Computed values

| crystal | system | method | remark | ¹⁷O quadrupole coupling constant (C_Q) [MHz] | η (EFG) |
|---|---|---|---|---|---|
| amorphous InGaZnO4 with a low mass density of 4.75 g cm⁻³ | O atom (bonded to 2 In and 1 Ga; to 2 In, 1 Ga and 1 Zn without the defect; 2.93 Å from the defect) at an O vacancy (charge +2; the missing O was bonded to 2 In, 1 Ga and 1 Zn; nearest metals Ga at 2.1 Å, In at 2.2 Å, In at 2.7 Å, Zn at 2.9 Å and Ga at 3.1 Å) | r2SCAN | such values missed their lab check; a learned potential made the glass; includes a lasting rearrangement of the glass | 4.19 | 0.53 |